gaseous YI3
functional: PBE0-D3(BJ)
μ: 0.01 D
highest occupied molecular orbital eigenvalue, ε_HOMO: -7.73 eV
calculated ε_LUMO − ε_HOMO: 4.80 eV
zero-point vibrational correction: 4.4 kJ mol⁻¹
molar entropy under standard conditions of pressure, 298 K: 389 J/(mol K)
harmonic frequency of the mode with the highest IR intensity: 245 cm⁻¹

gaseous Lu(OH), name: hydroxolutetium
functional: ωB97M-V without VV10//ωB97X-D3(BJ)
dipole moment μ: 0.16 D

neutral Cr atom interacting with a neutral Se atom in vacuum, positive sign corresponds to δ+ on Se, lowest electronic state obtained
functional: scalar-relativistic r2SCAN
electric dipole moment at an internuclear distance of 0.25 Å: 0.26 D
electric dipole moment at an internuclear distance of 0.3 Å: 0.64 D
electric dipole moment at an internuclear distance of 0.35 Å: 2.06 D
electric dipole moment at an internuclear distance of 0.4 Å: -0.05 D
electric dipole moment at an internuclear distance of 0.45 Å: 0.20 D
electric dipole moment at an internuclear distance of 0.5 Å: 0.63 D

gaseous Nb(SiBrF2)Br4
functional: ωB97X-D3(BJ)
μ: 1.08 D

neutral Xe atom interacting with a neutral Cs atom in vacuum, positive sign corresponds to δ+ on Cs, lowest electronic state obtained
functional: scalar-relativistic r2SCAN
electric dipole moment at an internuclear distance of 0.35 Å: -0.24 D
electric dipole moment at an internuclear distance of 0.4 Å: 0.21 D
electric dipole moment at an internuclear distance of 0.45 Å: 0.30 D
electric dipole moment at an internuclear distance of 0.5 Å: -0.16 D
electric dipole moment at an internuclear distance of 0.6 Å: 0.25 D
electric dipole moment at an internuclear distance of 0.7 Å: -0.08 D

gaseous Te(tBu)F, name: (tert-butyl)fluorotellurium
functional: ωB97M-V without VV10//ωB97X-D3(BJ)
dipole moment μ: 2.85 D

neutral Cd atom interacting with a neutral Ba atom in vacuum, positive sign corresponds to δ+ on Ba, lowest electronic state obtained
functional: scalar-relativistic r2SCAN
electric dipole moment at an internuclear distance of 0.8 Å: -1.78 D
electric dipole moment at an internuclear distance of 0.9 Å: 0.05 D
electric dipole moment at an internuclear distance of 1 Å: 2.63 D
electric dipole moment at an internuclear distance of 1.1 Å: 4.48 D
electric dipole moment at an internuclear distance of 1.2 Å: 5.77 D
electric dipole moment at an internuclear distance of 1.3 Å: 6.68 D

gaseous HfCl3(NCO)
functional: PBE0-D3(BJ)
μ: 0.25 D
highest occupied molecular orbital eigenvalue, ε_HOMO: -9.38 eV
calculated ε_LUMO − ε_HOMO: 7.26 eV
zero-point vibrational correction: 44.4 kJ mol⁻¹
molar entropy under standard conditions of pressure, 298 K: 414 J/(mol K)
harmonic frequency of the mode with the highest IR intensity: 2357 cm⁻¹